Simulation summary

clean Ru(0001), reaction Hf(NEtMe)4 → C12H31HfN4* + H* (by C-H scission; Hf(NEtMe)4 = tetrakis(ethylmethylamido)hafnium) at a full inhibitor layer of trimethoxy(propyl)silane (bound by Si(nPr)(OMe)3 → SiC6H15O3* + ½ H2; 1.9 per nm²), less one molecule per cell,, 10 Pa gas pressure, 1.57 nm² cell by transition-state theory on r2SCAN+rVV10 (remark: not checked against measurements; with estimated vibrations) -> activation energy of the reaction from the adsorbed state, from the local Arrhenius slope at 250 °C 0.89 eV, log10(A / s⁻¹) for the reaction from the adsorbed state at 250 °C 13.1, common logarithm of the forward reaction rate coefficient (per second, from the adsorbed state) at 250 °C 4.5, decadic logarithm of the reverse reaction rate constant, k in s⁻¹, at 250 °C 5.0, log10 of the reaction probability at 250 °C 0.0
SiOCH modeled as methylated amorphous SiO₂ with 2.8 Si-CH₃ and 1.4 OH groups per nm², following O-H* + WF₆ → O-WF₅* + HF, reaction WF5* + H2 → WHF4* + HF, 10 Pa gas pressure, 1.45 nm² cell by transition-state theory on optB88-vdW//r2SCAN+rVV10 (remark: not checked against measurements; one patch of a glass that a learned potential made; the slab may have a lower form) -> activation energy of the reaction from the adsorbed state, from the local Arrhenius slope at 250 °C 1.86 eV, common logarithm of the forward reaction rate coefficient (per second, from the adsorbed state) at 250 °C -8.5, decadic logarithm of the reverse reaction rate constant, k in s⁻¹, at 250 °C 9.8, log10 of the reaction probability at 250 °C -20.4
a-Al₂O₃ with a surface OH coverage of 7.2 per nm², reaction O-H* + MoO2Cl2 → O-MoO2Cl* + HCl at a full inhibitor layer of (dimethylamino)trimethylsilane (bound by SiMe3(NMe2) + H* → SiC3H9* + C2H7N; 2.7 per nm²), 10 Pa gas pressure, 1.11 nm² cell by transition-state theory on ωB97M-V//r2SCAN+rVV10 (remark: not checked against measurements; one patch of a glass that a learned potential made; the slab has a lower form; with estimated vibrations) -> activation energy of the reaction from the adsorbed state, from the local Arrhenius slope at 400 °C 0.77 eV, common logarithm of the forward reaction rate coefficient (per second, from the adsorbed state) at 400 °C 6.0, decadic logarithm of the reverse reaction rate constant, k in s⁻¹, at 400 °C 11.5, log10 of the reaction probability at 400 °C -6.3
a-Si₃N₄ slab terminated by NH₂ (4.3 nm⁻²) and NH (4.3 nm⁻²), reaction N-H* + Ru(EtCp)2 → N-Ru(EtCp)* + EtCpH (Ru(EtCp)2 = bis(ethylcyclopentadienyl)ruthenium) at a full inhibitor layer of acetylacetone (enol) (bound by Hacac + NH2* → C5H7O2* + NH3; 3.4 per nm²), less one molecule per cell,, 10 Pa gas pressure, 1.16 nm² cell by transition-state theory on r2SCAN+rVV10 (remark: not checked against measurements; its edge-sharing tetrahedra may be unusually reactive; one patch of a glass that a learned potential made; the slab has a lower form; with estimated vibrations) -> activation energy of the reaction from the adsorbed state, from the local Arrhenius slope at 250 °C 3.25 eV, log10(A / s⁻¹) for the reaction from the adsorbed state at 250 °C 12.9, common logarithm of the forward reaction rate coefficient (per second, from the adsorbed state) at 250 °C -18.4, decadic logarithm of the reverse reaction rate constant, k in s⁻¹, at 250 °C 7.4, Arrhenius desorption energy E_des of the gaseous product, T = 250 °C 0.61 eV, lg(A/s⁻¹), desorption of the gaseous product, T = 250 °C 18.4